{"compound": "α-cristobalite SiO2(101) with 4.9 single silanols per nm²", "system": "band of the Si-O stretch of OH bonded to Si (mixed with the bend of OH bonded to Si; motion of the slab's own bonds; the higher in wavenumber of 2 such; 3 modes per cell) at the reacting site after the step O-H* + HfCp2Me2 → O-Hf(C5H5)2Me* + CH4, 1.6 nm² cell", "method": "r2SCAN+rVV10", "remark": "the product may have lower forms", "mean bond length ⟨r⟩ of the stretching bonds [angstrom]": 1.623, "longitudinal Cartesian force constant between the bonded atoms [eV/Å²]": 27.2, "participation of the named motion in the band [%]": 46}